At the PBEsol ΔSCF on r2SCAN geometries level, a defect pair of a substitutional lithium impurity at the gallium site and the lithium interstitial (Li_Ga–Li_i) in β-gallia (charge -1, on the Ga site with 6 O at 1.94 to 2.08 Å, atom: Li with 6 O at 1.83 to 2.37 Å and 1 Li at 2.16 Å, part of the defect) (remark: such values missed their lab check, which had only other elements) shows a ΔEB(Li 1s) relative to Li_Ga (q = -2) of 0.75 eV.